DFT-r2SCAN run on monoclinic Cl1 Nd1 O4 W1 (C2/m) finished: electric field gradient (EFG) Vzz at tungsten nuclei = 18.5 ×10²¹ V/m², EFG asymmetry (W) = 0.20, electric field gradient (EFG) Vzz at chlorine nuclei = 3.21 ×10²¹ V/m², EFG asymmetry (Cl) = 0.40, Cl NQCC (absolute value) = 6.34 MHz, highest Cl NQR frequency = 3.26 MHz
DFT-r2SCAN run on tetragonal Cu1 Ga1 Ge1 S4 (I-4) finished: Cu 3d PDOS per atom integrated over occupied states = 9.7, copper 3d band centre (filled states only, valence band top at zero) = -1.32 eV, Ga 4s PDOS per atom integrated over occupied states = 1.0, gallium 4s band centre (filled states only, valence band top at zero) = -8.18 eV, Ga 4p PDOS per atom integrated over occupied states = 1.7, Ge 4s PDOS per atom integrated over occupied states = 1.2